Simulation summary

r2SCAN+D4 predicts that beta′-As$_{2}$Te$_{3}$ (001) has an E$_{vac}$ − E$_{VBM}$ of 4.92 eV.
r²SCAN gives 2H-YCuO2 (P63/mmc) a net magnetization of 0.00 μB per atom.
r²SCAN predicts that Si$_{2}$O$_{3}$F$_{2}$ (P321, No. 150) has a heat of formation of -3.16 eV/atom.
r²SCAN predicts that CaZnSnN$_{2}$ (Pbca, No. 61) has a volume of 14.7 Å³/atom.